Calculated properties

Crystal  Space group  System  Theory  Result
Pt₂PdSe₆  P-31m, #162  +2.25% shear deformation between [11-20] and [1-100]  r2SCAN+D3(BJ)  average nearest-neighbor distance 2.507 Å; minimum first-shell coordination distance d_min of Pt 2.503 Å; maximum first-shell bond length around platinum 2.519 Å
LaRh₂Si₂  I4/mmm, #139  fixed URh₂Si₂ cell  DFT (PBEsol)  average nearest-neighbor distance 2.494 Å; mean distance between the lanthanum site and the 16 closest atoms 3.128 Å